{"compound": "Sr6PtBi2", "space_group": "P-62m", "system": "Sr-site Hf (HfSr) (11-fold site), 1/18 substitution", "method": "PET-MAD-S 1.6 (machine-learned potential)", "substitution energy [eV]": 2.81}
{"compound": "SrAgVTe3", "space_group": "P21/m", "system": "(001) slab, film thickness 9.4 Å", "method": "mBEEF", "net moment [μB/atom]": 0.33}
{"compound": "Ni2Ge3O8", "space_group": "C2/m", "system": "(100) slab, film thickness 9.4 Å", "method": "PBEsol+DMFT", "theoretical band gap [eV]": 4.24}
{"compound": "Co3GaAl2", "space_group": "P4/mmm", "system": "Ga-site Pb (PbGa), 1/4 substitution", "method": "PBEsol+DMFT", "largest lasting moment of a d shell in the paramagnet [μB]": 0.264, "largest instantaneous moment of a d shell [μB]": 1.354}